Simulation summary

O2SnZn in No. 99
functional: PBE+D3(BJ)
remark: doubtful: the cell is unstable against strain in DFT
elastic constant C11: 90.49 GPa
elastic constant C12: 83.88 GPa
elastic constant C13: 9.56 GPa
elastic constant C33: 20.32 GPa
elastic constant C44: -5.16 GPa

GaSbSe2Te in R3m
functional: PBE+D3(BJ)
remark: doubtful: the cell is unstable against strain in DFT
elastic constant C11: 70.26 GPa
elastic constant C12: 44.85 GPa
elastic constant C13: 26.96 GPa
elastic constant C33: 43.10 GPa
elastic constant C44: -2.06 GPa

Ti in Im-3m
functional: optB86b-vdW
remark: doubtful: the cell is unstable against strain in DFT
elastic constant C11: 99.09 GPa
elastic constant C12: 117.1 GPa
elastic constant C44: 39.25 GPa

rhombohedral Ba2BiO6Sb
functional: vdW-DF-C09
remark: doubtful: the cell is unstable against strain in DFT
elastic constant C11: 137.7 GPa
elastic constant C12: 174.9 GPa
elastic constant C13: 89.43 GPa
elastic constant C33: 188.2 GPa
elastic constant C44: -18.73 GPa